Calculated properties

- step in which adsorbed N(CH3)3 and adsorbed O react to give adsorbed CH3N(CH2)CH3 and adsorbed OH on Mo(110): r²SCAN+rVV10//rev-vdW-DF2 (remark: not checked against measurements) reaction energy with each species adsorbed separately 0.33 eV
- low-density amorphous structure of InGaZnO4 at 4.75 grams per cubic centimetre, In atom (neighbours O at 2.07, 2.09, 2.15, 2.16 and 2.25 Å; nearest metal Ga at 2.98 Å; 2.73 Å from the defect) at an O vacancy holding two H (charge +1; as two H on metals; the missing O was bonded to 1 In and 3 Zn; nearest metals Zn at 1.8 Å, In at 2.0 Å, Zn at 2.1 Å, Zn at 3.0 Å and Zn at 3.1 Å): HSE06 on r²SCAN geometries (remark: a learned potential made the glass; the structure isn't a minimum in HSE06; this method's Ga and In couplings were 30 to 70% too small in two measured radicals; the isotropic part lacks core polarization; this form is never the stable one in HSE06) ¹¹⁵In isotropic hyperfine coupling constant -43.1 MHz, principal ¹¹⁵In hyperfine coupling constant of least magnitude -41.0 MHz, A_mid(¹¹⁵In) (hyperfine principal value of intermediate magnitude) -43.7 MHz, principal hyperfine parameter A_ii of ¹¹⁵In (largest in magnitude) -44.7 MHz